[DFT-r2SCAN] Ca2 O4 Ru1 (Pbca, #61), T = 600 K: lattice contribution to the thermal conductivity = 3.5 W/(m K), isotopically pure lattice thermal conductivity = 3.5 W/(m K), κ_L at 100 nm grain size = 2.9 W/(m K), phonon thermal diffusivity = 1.1 mm²/s, ρc_v = 3.05 MJ/(m³ K), C_v-weighted anharmonic phonon linewidth as % of frequency = 4.2
[DFT-r2SCAN] N1 Tm1 (Fm-3m, #225), T = 600 K: frequency at which the normalised accumulated lattice thermal conductivity for 100 nm crystallites reaches 50% = 128 cm-1, frequency at which the normalised accumulated lattice thermal conductivity for 100 nm crystallites reaches 90% = 370 cm-1
[r2SCAN+U] Cr1 Li1 Mo2 O8 (P-1, #2): rms displacement of Li along the a axis at 298 K = 0.120 angstrom, RMS atomic displacement (Li, b axis, 298 K) = 0.145 angstrom, 298 K rms displacement ⟨u_c²⟩^(1/2) of lithium atoms = 0.160 angstrom, rms displacement of Cr along the a axis at 298 K = 0.068 angstrom, RMS atomic displacement (Cr, b axis, 298 K) = 0.069 angstrom, 298 K rms displacement ⟨u_c²⟩^(1/2) of chromium atoms = 0.076 angstrom
[r2SCAN+SOC] BaCa(CO3)2 (P21/m), holes: Seebeck coefficient at 900 K and a carrier concentration of 1e+18 cm⁻³ = 774 μV K⁻¹, Seebeck coefficient at 900 K and a carrier concentration of 1e+19 cm⁻³ = 576 μV K⁻¹, Seebeck coefficient at 900 K and a carrier concentration of 1e+20 cm⁻³ = 378 μV K⁻¹, Seebeck coefficient at 900 K and a carrier concentration of 1e+21 cm⁻³ = 187 μV K⁻¹
[DFT-r2SCAN] AuAl (P21/m), at 300 K (remark: metallic, and in good metals electrons carry most of the heat; the lattice part leaves out scattering by electrons, so may be too high): Wiedemann–Franz estimate of the electron thermal conductivity in PBEsol at 300 K = 69 W/(m K), a-axis phonon thermal conductivity κ_ph = 3.6 W/(m K), LTC along the b-axis = 2.0 W/(m K), lattice thermal conductivity along the c axis = 2.0 W/(m K)
[r2SCAN+rVV10] Ra3TiS5 (I4/mcm): √⟨u²⟩ per Cartesian component for Ra at 0 K = 0.036 angstrom, √⟨u²⟩ per Cartesian component for Ti at 0 K = 0.042 angstrom, √⟨u²⟩ per Cartesian component for S at 0 K = 0.060 angstrom
[r2SCAN+SOC] Al1 K1 Te2 (I4/mcm, #140), n-type carriers: maximum power factor per unit relaxation time (PF/τ) for Seebeck magnitudes ≥ 100 μV/K at 300 K = 2.5 ×10¹⁰ W/(m K² s), maximum power factor per unit relaxation time (PF/τ) for Seebeck magnitudes ≥ 100 μV/K at 600 K = 13 ×10¹⁰ W/(m K² s)
[r2SCAN+U and HSE06] Ba1 Cr2 O14 P4 (P-1, #2): frequency ω of the strongest infrared-active mode = 1073 cm-1, I_IR of the strongest band = 2371 km/mol, IR intensity summed over all modes = 17751 km/mol, largest ω_LO among the polar modes = 1291 cm-1
[HSE06+SOC] beta-ZnB4O7, valence-band holes: Seebeck coefficient at 600 K and a carrier concentration of 1e+18 cm⁻³ = 691 μV K⁻¹, Seebeck coefficient at 600 K and a carrier concentration of 1e+19 cm⁻³ = 493 μV K⁻¹, Seebeck coefficient at 600 K and a carrier concentration of 1e+20 cm⁻³ = 298 μV K⁻¹, Seebeck coefficient at 600 K and a carrier concentration of 1e+21 cm⁻³ = 122 μV K⁻¹
[r2SCAN+U] O7 P2 V1 (Fdd2, #43): first-neighbor distance r(P–O) = 1.48 angstrom, first-neighbor distance r(V–O) = 1.58 angstrom
[HSE06+SOC] Cu2 Se1 Sn1 Te3 Zn1 (Cm, #8), valence-band holes: Seebeck coefficient at 900 K and a carrier concentration of 1e+18 cm⁻³ = -43 μV K⁻¹, Seebeck coefficient at 900 K and a carrier concentration of 1e+19 cm⁻³ = 170 μV K⁻¹, Seebeck coefficient at 900 K and a carrier concentration of 1e+20 cm⁻³ = 214 μV K⁻¹, Seebeck coefficient at 900 K and a carrier concentration of 1e+21 cm⁻³ = 97 μV K⁻¹
[DFT-r2SCAN] BiIn2TaO8 (Cmmm): avg. on-site spring constant k of Bi = 428 N/m, avg. on-site spring constant k of In = 267 N/m, avg. on-site spring constant k of Ta = 383 N/m, avg. on-site spring constant k of O = 199 N/m
[r2SCAN+U] Fe1 O1 (C2/c, #15), T = 600 K: frequency at which the normalised accumulated lattice thermal conductivity for 100 nm crystallites reaches 50% = 118 cm-1, frequency at which the normalised accumulated lattice thermal conductivity for 100 nm crystallites reaches 90% = 265 cm-1
[DFT-r2SCAN] Ba1 Mn1 S5 Y2 (I4/mcm, #140): vibrational contribution to the free energy at 50 K = 32 meV atom⁻¹, vibrational contribution to the free energy at 100 K = 28 meV atom⁻¹, vibrational contribution to the free energy at 200 K = 8 meV atom⁻¹, vibrational contribution to the free energy at 298 K = -22 meV atom⁻¹, vibrational contribution to the free energy at 600 K = -157 meV atom⁻¹, vibrational contribution to the free energy at 1000 K = -395 meV atom⁻¹
[DFT-r2SCAN] Ba1 Be2 N2 (I4/mcm, #140), T = 300 K: third- to second-order force ratio F_3/F_2 in percent at classical thermal displacements = 14, four-phonon percentage of the total scattering rate of heat-carrying phonons = 9, percentage contribution of tunneling to thermal conductivity = 2
[DFT-r2SCAN] Ba2LaAsO6 (Fm-3m), at 600 K: median mean free path of heat carriers = 3.0 nm, median phonon group velocity (heat-carrying modes) = 2.6 km s⁻¹, median relaxation time of heat-carrying phonons = 1.7 ps